The recoil ejection of O from the surface of chlorinated monoclinic HfO2(-111) with 2.3 terminal Cl per nm² and 6.9 bridging Cl per nm² (θ = 25° from the outward normal, φ random over open azimuths, O with 3 O-Hf surface bonds sitting 2.20 Å beneath the highest atom, E_R = 11.75 eV, 1.31 nm² cell, T = 0 K, one trajectory) was studied in r²SCAN molecular dynamics, where its normal kinetic energy of the O atom at 70.94 fs equals 0.86 eV, its normal kinetic energy of the O atom at 87.39 fs equals 0.82 eV and its normal kinetic energy of the O atom at 104.11 fs equals 0.80 eV.